harmonic transition-state theory on RPBE//rev-vdW-DF2 predicts that the surface step CHCHCHCC* + O* → CCHCHCC* + OH* on the (100) face of iridium has a lg(k_rev/s⁻¹) at 300 °C, site-normalised, unit coverages of 10.1.